With r2SCAN, we obtain for S trapped at a vacancy of Ni in Ni3Si [Pm-3m] (remark: not checked against measurements; the small cell strains the interstitial, raising its energy) a base-10 logarithm of the number of vacancies per host atom needed to bind half of the sulfur atoms at 100 °C of -49.3, a base-10 logarithm of the number of vacancies per host atom needed to bind half of the sulfur atoms at 400 °C of -27.7 and a base-10 logarithm of the number of vacancies per host atom needed to bind half of the sulfur atoms at 800 °C of -17.7.
Calculations on C on La's site in hexagonal La2O3 [P-3m1] (net spin 0 μB at charge +1 and 1 μB at charge 0) with r2SCAN (remark: one charge is never the lowest (negative U); such values missed their lab check) yield an energy released on relaxing charge state +1 from the equilibrium geometry of charge state 0 to its own of 0.99 eV, a Huang–Rhys factor in charge state +1, starting from the geometry of charge state 0 of 33, an effective harmonic phonon energy of the q = +1 potential energy curve in the +1/0 configuration coordinate diagram of 24 meV and an effective harmonic phonon energy of the q = 0 potential energy curve in the +1/0 configuration coordinate diagram of 23 meV.
Calculations on the reaction Co(iPr-amd)2(g) + 12 O2(g) → Co(s) + 12 CO2(g) + 4 HCN(g) + 15 H2(g) (iPr-amd: N,N'-diisopropylacetamidinate) with rev-vdW-DF2 (remark: this method missed its lab check, putting depositions too far uphill) yield an E_elec(products) − E_elec(reactants) of -36.83 eV, a Gibbs free energy of reaction at 200 °C and 1 bar partial pressure of each gas of -50.88 eV, a Gibbs free energy of reaction at 300 °C and 1 bar partial pressure of each gas of -53.18 eV and a Gibbs free energy of reaction at 400 °C and 1 bar partial pressure of each gas of -55.52 eV.
With HSE06, we obtain for interstitial H near the interface of amorphous HfO2 on amorphous Al2O3 (5.8 Å into the amorphous HfO2 from interface 1, bonded to 1 O at charge +1, bonded to 3 Hf at charge -1) (remark: one site in one model; its depth differs with its charge; this method missed its lab check; includes rebonding) a ΔQ between the relaxed geometries of charge states +1 and -1 of 9.8 amu^½ Å.
With r²SCAN on r²SCAN+rVV10 geometries, we obtain for a surface Zr atom (bonded to 6 O, and to N of the adsorbate; 1.5 Å below the adsorbate-free surface's top heavy atom; one of 2 alike) beside intact adsorbed Sn(NMe2)4 on hydroxylated monoclinic ZrO2 (-111) facet with 4.5 μ-OH groups per nm² (coverage 0.75 × 10¹⁴ cm⁻²) (remark: a bond of the surface opens) a Bader charge on Zr in the ground state of 2.65 e and an initial-state ΔBE(Zr 3d5/2) range across like atoms (max − min) of 0.22 eV.
With r²SCAN+rVV10, we obtain for the band of the antisymmetric N-H stretch of weakly hydrogen-bonded NH2 bonded to Al (2 modes per cell) at the reacting site after the step N-H* + N-Hf(NH2)3* → (N)2Hf(NH2)2* + NH3 (earlier: HfCl4 binds at N-H and loses Cl as HCl, then NH3 replaces the grafted group's Cl with NH2, releasing HCl (three times)) on AlN(10-10), with one NH2 on each top Al and one H on each top N (0.9 nm² cell) (remark: the product may have lower forms) a mean harmonic wavenumber weighted by IR intensity of 3590 cm-1 and a harmonic wavenumber after deuteration (H → D) of 2645 cm-1.
With HSE06, we obtain for the complex formed by a substitutional Bi atom and a Si self-interstitial (Bi_Si–Si_i) in diamond cubic silicon [Fd-3m] (charge 0, spin 1/2, about Cs symmetry, nucleus: Si with 4 Si at 2.29 to 2.36 Å, 3.69 Å from the atom with the most spin, mean of 2 alike) (remark: the isotropic part lacks core polarization) a smallest-magnitude principal value of the ²⁹Si hyperfine tensor of -32.2 MHz, a ²⁹Si A-tensor principal component of second-largest magnitude of -32.9 MHz and a ²⁹Si HF tensor principal value Aii (largest in magnitude) of -37.4 MHz.
With r²SCAN-D4/SMD//B3LYP-D4, we obtain for the Ge-H bond cleavage of cluster GeH(SiH3)2-H (SiGe model) by OH⁻(aq) with N(CH3)4⁺(aq) (direct mechanism without adduct formation, not the lowest-energy route found, 3 extra explicit waters, 1 mol L⁻¹ pre-associated etchant) (remark: this method missed its lab check; ωB97M-V's barriers for Ge and SiGe are far above those from measured etch rates) a Gibbs free energy barrier at 25 °C (largest rise from the reactants or any preceding minimum) of 115.1 kJ/mol.
Calculations on the elementary step Al(CH3)2* + Ti(CH3)Cl3* → Al(CH3)2Cl* + Ti(CH3)Cl2* on Al-terminated Al3Ti(110) with harmonic transition-state theory on rev-vdW-DF2 (remark: this method missed its lab check on barriers; further bonds break past the saddle) yield a log10(kf/s⁻¹) at 200 °C, per site at unit coverages of 7.5, a log10(kf/s⁻¹) at 300 °C, per site at unit coverages of 8.3 and a log10(kf/s⁻¹) at 400 °C, per site at unit coverages of 8.9.
With ωB97M-V/SMD//B3LYP-D4, we obtain for the intermediate in the aqueous cleavage of the Si-O bond of Si(OSiH3)3-OSiH3 (a cluster model of SiO2) by OH⁻ with N(CH3)4⁺ (3 further explicit waters, etchant at 1 mol/L, its parts already together, associative path; at this point: adduct) a Wiberg bond index (WBI) for the Si-O bond to the departing group of 0.53, a central Si atomic charge (IAO) of 1.83 e and an IAO partial charge of the leaving oxygen atom of -1.00 e.
Calculations on a Si atom (bonded to 3 O at 1.63 to 1.64 Å and 1 N at 1.72 Å; bonded to the added O; 2.7 Å into the amorphous Si4O5N2 from the interface) at an N dangling bond (backed by two Si) with O in place of the N (charge 0; 3.6 Å into the amorphous Si4O5N2 from the interface) in a stack of Si4O5N2/Si(001) interface with HSE06 ΔSCF (remark: atoms' shifts narrowly missed their lab check; one small model of the interface; the frozen core made Si's shifts 12% too large in test molecules; includes this model's interface dipole) yield a Si 2p core-level shift relative to the mean binding energy inside defect-free Si of 3.38 eV.
Calculations on gaseous SnEtCl (name: chloro(ethyl)tin) with G0W0@ωB97X-D3(BJ)//ωB97X-D3(BJ) yield an EB of occupied level 1 (numbered from the HOMO, degenerate levels grouped) of 8.6 eV.